According to PBEsol, a neutral Co vacancy (Vac_Co) in HfVCo₄ (#216) (relative to the pure elements, supercell of 24 atoms) has a formation enthalpy of 2.04 eV.
At the PBEsol level, neutral He at an interstitial site (Heᵢ) in CaMg₁₁Pd (#2) (relative to the pure elements, supercell of 26 atoms) shows a formation enthalpy of 1.33 eV.
According to r2SCAN, a neutral Zn vacancy (site 5 of 6) in CdZn6Se7 (R3m) (42-atom cell, from the pure elements) has a formation enthalpy of 3.79 eV.
At the r2SCAN level, neutral Cu on the Ca site (Cu_Ca) in Ca₂CuN₂ (#139) (relative to the pure elements, supercell of 25 atoms) shows a formation enthalpy of 4.09 eV.